Calculations on Ge2As2O in Cmc21 with r2SCAN0+SOC yield a volume of 21 A^3/atom.
Calculations on alpha-Bi2SeO5 in Aem2 with r2SCAN+D3(BJ) (remark: without LO-TO splitting) yield a highest Γ-point phonon frequency of 818 1/cm.
With r²SCAN, we obtain for Bi2O2S in Pnnm (at 4 GPa) a distance from S to its farthest first-shell neighbor of 3.797 angstrom and a (V − V<sub>0</sub>)/V<sub>0</sub> of -5.700 %.
Calculations on BaCuZnIn intermetallic in #160 with HSE06 (remark: doubtful: it includes the strain energy of another functional's geometry) yield a formation energy from the elements of -0.2 eV per atom.
Calculations on Ca<sub>2</sub>PtAu<sub>5</sub>Al<sub>4</sub> intermetallic in #65 with r2SCAN+D3(BJ)-ATM (remark: doubtful: the cell and its end members may not have kept one structure) yield an energy of mixing ΔE<sub>mix</sub> (reference states: CaPt<sub>3</sub>Al<sub>2</sub> and CaAu<sub>3</sub>Al<sub>2</sub>, both in space group P6/mmm) of 8.041 meV/atom.
With PBEsol, we obtain for the palladium silicide Pd<sub>2</sub>Si in #129 a bulk resistivity at room temperature of 20 micro-ohm cm. As measured, Pd2Si (P-62m) has a resistivity of 30 μΩ cm.
Calculations on HgSnSe in Cmme (at 6 GPa) with r²SCAN yield a distance from Hg to its farthest first-shell neighbor of 3.337 angstrom and a (V − V<sub>0</sub>)/V<sub>0</sub> of -13.17 %.
Calculations on B2CS in I-42d with r²SCAN yield a formation energy from the elements of -0.3 eV per atom.
Calculations on the tantalum vanadium iridium oxide TaVIr<sub>2</sub>O<sub>8</sub> in #71 with PBEsol+SOC yield a density of states within about 0.4 eV of the Fermi energy of 0.427 states/eV per atom, a largest local spin magnetic moment μ<sub>spin</sub> of 1.070 μB and a highest atom-resolved orbital moment m<sub>L</sub> in absolute value of 0.018 μB.
With HSE06, we obtain for the cesium sodium indium iodide Cs<sub>2</sub>NaInI<sub>4</sub> in #10 ((001) biaxial strain, ε = +2%) a computed VBM–CBM gap of 3.4 eV.
Calculations on Cu in #225 ((110) biaxial strain, ε = +1%) with PET-OMat-S (machine-learned potential) yield a strain energy of 1.765 meV/atom and an average in-plane stress (σ<sub>xx</sub> + σ<sub>yy</sub>)/2 (tensile > 0) of 2.374 GPa.
Calculations on Cs3KRb2Au3Br3 in Cm with PET-MAD-S 1.6 (machine-learned potential) yield a volume of 44 A^3/atom.
With HSE06, we obtain for PdTeSe in #156 a density of states within about 0.2 eV of the Fermi energy of 0.304 states/eV per atom and an average v<sub>F</sub> of 6.381 10⁵ m/s.
Calculations on Ca6SnPbNF in F-43m with r²SCAN yield a lowest zone-center optical phonon frequency (negative if imaginary) of 51.89 1/cm.
Calculations on ordered In<sub>0.6</sub>Al<sub>0.4</sub>P<sub>0.6</sub>As<sub>0.4</sub> in #44 with r²SCAN yield a volume of 24 A^3/atom.
With HSE12s, we obtain for Ti<sub>2</sub>FeIr<sub>2</sub>PdAl<sub>2</sub> in #115 ((001) biaxial strain, ε = +1%) (remark: doubtful) a strain energy of 1.833 meV/atom and an average in-plane stress (σ<sub>xx</sub> + σ<sub>yy</sub>)/2 (tensile > 0) of 1.391 GPa.